Within DFT-r2SCAN, As3SiZn2 [No. 44] is found to have a mean Zn Bader volume of 15.9 Å3, a mean Si Bader volume of 12.8 Å3 and a mean As Bader volume of 28.2 Å3.